Simulation summary

sapphire (aluminium oxide), vacancy-C pair (V_Al–C_Al), charge +2, spin 2, about C1 symmetry, nucleus: O with 4 Al at 1.87 to 2.00 Å, 4.9 Å from the atom with the most spin
functional: HSE06
remark: the ground state is unsure
principal component of A(¹⁷O) with the smallest absolute value: -0.90 MHz
oxygen-17 hyperfine interaction tensor eigenvalue with the middle absolute value: -1.15 MHz
¹⁷O principal hyperfine coupling constant (largest in magnitude): -20.0 MHz
core spin-polarisation contribution to A_iso(¹⁷O): 5.27 MHz